Computed values

At the GGA-PBEsol level, InAlN₂ (space group R3m) shows a formation energy per atom of -0.65 eV per atom.
At the GGA-PBE level, Fe₅Ni (space group R-3m) shows a formation energy per atom of 0.56 eV per atom.
According to GGA-PBEsol, MgCdTe2 (space group I-42d) has a formation energy per atom of -0.60 eV per atom.
According to r²SCAN, Ti₂TaNbRu₄ (space group P4/mmm) has a formation energy per atom of -0.58 eV per atom.